First-principles data

a shorted capacitor of wurtzite Zn0.67Mg0.33O (0001) between Al-ended RuAl(001) electrodes, 8 cation planes thick, ordered alloy with zigzag chains of the rarer cation, CsCl-type RuAl strained to fit the film, abrupt single-domain model, planes counted from the interface that the polarization points away from
functional: r2SCAN+rVV10
remark: not checked against measurements; the electrode is strained by up to 5.9%
PDOS of cation plane 1 at the Fermi level: 0.013 per eV per cation
PDOS of cation plane 2 at the Fermi level: 0.0047 per eV per cation
PDOS of cation plane 3 at the Fermi level: 0.0076 per eV per cation
PDOS of cation plane 4 at the Fermi level: 0.010 per eV per cation
PDOS of cation plane 5 at the Fermi level: 0.011 per eV per cation
PDOS of cation plane 6 at the Fermi level: 0.010 per eV per cation

wurtzite Ga0.67Sc0.33N(0001) sandwiched between short-circuited Zr-terminated ZrB2(0001) electrodes, 8 cation planes thick, ordered alloy with zigzag chains of the rarer cation, AlB2-type ZrB2 strained to fit the film, single domain, planes counted from the interface that the polarization points away from
functional: r2SCAN+rVV10
remark: not checked against measurements; an interface reacted
PDOS of cation plane 1 at the Fermi level: 0.089 per eV per cation
PDOS of cation plane 2 at the Fermi level: 0.0078 per eV per cation
PDOS of cation plane 3 at the Fermi level: 0.0020 per eV per cation
PDOS of cation plane 4 at the Fermi level: 0.00053 per eV per cation
PDOS of cation plane 5 at the Fermi level: 0.0017 per eV per cation
PDOS of cation plane 6 at the Fermi level: 0.013 per eV per cation

shorted BaTiO3-based FeCAP (P4mm phase, (001) orientation) with Al(001) electrodes, 16 cation planes thick, ending in TiO2 below and BaO above, fcc Al strained to fit the film, started as one domain, polarized away from the top interface, planes counted from the interface that the polarization points away from
functional: r2SCAN+rVV10
remark: not checked against measurements; an electrode reconstructed
PDOS of cation plane 1 at the Fermi level: 0.020 per eV per cation
PDOS of cation plane 2 at the Fermi level: 0.58 per eV per cation
PDOS of cation plane 3 at the Fermi level: 0.0060 per eV per cation
PDOS of cation plane 4 at the Fermi level: 0.40 per eV per cation
PDOS of cation plane 5 at the Fermi level: 0.0046 per eV per cation
PDOS of cation plane 6 at the Fermi level: 0.34 per eV per cation

ferroelectric o-phase (Pca21) Hf0.5Zr0.5O2 (001) layer between two grounded W (110) contacts, 8 cation planes thick, ordered alloy, bcc W strained to fit the film, abrupt single-domain model, polarization counted from cubic fluorite, with Mg in place of all the outermost cations and 1 O removed for each outermost cation at its top interface, polarized toward the top interface, planes counted from the interface that the polarization points away from
functional: r2SCAN+rVV10
remark: not checked against measurements; the film became distorted at an interface
PDOS of cation plane 1 at the Fermi level: 0.093 per eV per cation
PDOS of cation plane 2 at the Fermi level: 0.0050 per eV per cation
PDOS of cation plane 3 at the Fermi level: 0.00024 per eV per cation
PDOS of cation plane 4 at the Fermi level: 2.2e-05 per eV per cation
PDOS of cation plane 5 at the Fermi level: 5.7e-05 per eV per cation
PDOS of cation plane 6 at the Fermi level: 0.00060 per eV per cation